| crystal | space group | system | method | remark | result |
|---|---|---|---|---|---|
| beta-gallium sesquioxide | - | oxygen-site carbon (C_O), 3-fold Ga-coordinated O site, mean distance 1.87 Å, total magnetic moment 1 μB for q = +5 and 0 μB for q = +4 | HISS | it has rearranged away from the named sites; the same atoms are lower as another defect; an unsure charge correction; such values missed their lab check | vertical emission energy for radiative capture of an electron by the defect in charge state +5 1.67 eV |
| bixbyite diindium trioxide | Ia-3, cubic | indium-site copper (Cu_In), 6-fold O-coordinated In site, mean distance 2.18 Å, total magnetic moment 3 μB for q = +1 and 2 μB for q = 0 | DD-r2SCAN | the spin is unsure; such values missed their lab check | vertical emission energy for radiative capture of an electron by the defect in charge state +1 1.50 eV |
| monoclinic hafnium(IV) oxide | P2_1/c, monoclinic | hafnium-site sodium (Na_Hf), N↑ − N↓ equivalent to 3 μB at q = +2 and 2 μB at q = +1 | DD-r2SCAN | the spin is unsure; the same atoms are lower as another defect; such values missed their lab check | vertical emission energy for radiative capture of an electron by the defect in charge state +2 4.25 eV |
| 4H-carborundum | - | tungsten interstitial (W_i), N↑ − N↓ equivalent to 1 μB at q = +3 and 0 μB at q = +2 | DD-r2SCAN | such values missed their lab check | vertical emission energy for radiative capture of an electron by the defect in charge state +3 2.37 eV; vertical photoionization energy for electron emission from charge state +2 3.18 eV; vertical photoluminescence energy for hole capture at charge +2 0.32 eV; vertical absorption energy for exciting a valence band electron to the defect at charge +3 1.13 eV |
| alpha-quartz silicon(IV) oxide | P3_221, trigonal | silicon-site vanadium, N↑ − N↓ equivalent to 1 μB at q = 0 and 2 μB at q = -1 | HSE06 hybrid DFT | such energies were too low in their lab check | vertical emission energy for radiative capture of an electron by the defect in charge state 0 1.60 eV; vertical photoionization energy for electron emission from charge state -1 4.20 eV; vertical photoluminescence energy for hole capture at charge -1 3.62 eV; vertical absorption energy for exciting a valence band electron to the defect at charge 0 6.23 eV |
| monoclinic ZrO2 | P21/c | Ru on Zr's site, net spin 3 μB at charge +1 and 2 μB at charge 0 | HSE06 hybrid DFT | such energies were too low in their lab check | vertical emission energy for radiative capture of an electron by the defect in charge state +1 2.53 eV; vertical photoionization energy for electron emission from charge state 0 4.20 eV |
| wurtzite gallium mononitride | P6_3mc, hexagonal | missing gallium atom (V_Ga), μ_tot(q = +1) = 0 μB, μ_tot(q = 0) = 1 μB, q = 0 in a metastable atomic configuration | HISS | the spin is unsure; may be a broken-symmetry spin state; such values missed their lab check | vertical emission energy for radiative capture of an electron by the defect in charge state +1 2.06 eV; vertical photoionization energy for electron emission from charge state 0 3.51 eV; vertical photoluminescence energy for hole capture at charge 0 0.55 eV; vertical absorption energy for exciting a valence band electron to the defect at charge +1 2.00 eV |
| zinc-blende Si0.5Ge0.5 | F-43m, cubic | silicon-site cadmium (Cd_Si), chemically ordered alloy, total spin moment of 2 μ_B in the 0 charge state and 1 μ_B in the -1 charge state | r2SCAN meta-GGA | the spin is unsure; less sure for a partly filled level; such energies were too low in their lab check | vertical emission energy for radiative capture of an electron by the defect in charge state 0 0.52 eV; vertical photoionization energy for electron emission from charge state -1 0.59 eV; vertical photoluminescence energy for hole capture at charge -1 0.18 eV; vertical absorption energy for exciting a valence band electron to the defect at charge 0 0.26 eV |
| hexagonal La2O3 | P-3m1 | Zr on La's site, net spin 1 μB at charge 0 and 0 μB at charge -1 | HSE06 hybrid DFT | the host also self-traps holes; such energies were too low in their lab check | vertical photoluminescence energy for hole capture at charge -1 3.92 eV |
| sapphire (aluminum(III) oxide) | - | aluminum-site antimony (Sb_Al), N↑ − N↓ equivalent to 0 μB at q = +2 and 1 μB at q = +1 | HSE06 hybrid DFT | one charge is never the lowest (negative U); such energies were too low in their lab check | vertical emission energy for radiative capture of an electron by the defect in charge state +2 1.78 eV; vertical photoionization energy for electron emission from charge state +1 5.60 eV; vertical photoluminescence energy for hole capture at charge +1 2.51 eV; vertical absorption energy for exciting a valence band electron to the defect at charge +2 6.33 eV |
| diamond cubic Si | Fd-3m | interstitial Ta, net spin 3 μB at charge +2 and 2 μB at charge +1 | r2SCAN meta-GGA | the spin is unsure; such energies were too low in their lab check | vertical emission energy for radiative capture of an electron by the defect in charge state +2 0.67 eV; vertical absorption energy for exciting a valence band electron to the defect at charge +2 0.10 eV |
| beta-trisilicon tetranitride | P6_3/m, hexagonal | nitrogen-site phosphorus (P_N), at the N site with 3 Si neighbors (average distance 1.74 Å), spin moment 1 μB in the +1 charge state and 0 μB in the 0 charge state, with the +1 charge state in a metastable structure | HSE06 hybrid DFT | one charge is never the lowest (negative U); such energies were too low in their lab check | vertical emission energy for radiative capture of an electron by the defect in charge state +1 3.82 eV; vertical absorption energy for exciting a valence band electron to the defect at charge +1 1.95 eV |
| InGaZnO4 | P2/m | Zn on Ga's site next to interstitial H, with its cations ordered, net spin 1 μB at charge +1 and 0 μB at charge 0 | HSE06 hybrid DFT | such energies were too low in their lab check | vertical emission energy for radiative capture of an electron by the defect in charge state +1 1.83 eV; vertical absorption energy for exciting a valence band electron to the defect at charge +1 1.19 eV |
| wurtzite AlN | P63mc | Y on Al's site next to a vacancy of Al, net spin 2 μB at charge -1 and 1 μB at charge -2, in a metastable form at charge -2 | r2SCAN meta-GGA | such energies were too low in their lab check | vertical emission energy for radiative capture of an electron by the defect in charge state -1 2.38 eV; vertical photoionization energy for electron emission from charge state -2 3.45 eV; vertical photoluminescence energy for hole capture at charge -2 1.46 eV; vertical absorption energy for exciting a valence band electron to the defect at charge -1 2.53 eV |
| HfSiO4 | I41/amd | vacancy of Hf, net spin 1 μB at charge -1 and 0 μB at charge -2 | HISS | one charge is never the lowest (negative U); such values missed their lab check | vertical emission energy for radiative capture of an electron by the defect in charge state -1 4.30 eV; vertical photoionization energy for electron emission from charge state -2 7.58 eV; vertical photoluminescence energy for hole capture at charge -2 0.63 eV; vertical absorption energy for exciting a valence band electron to the defect at charge -1 3.90 eV |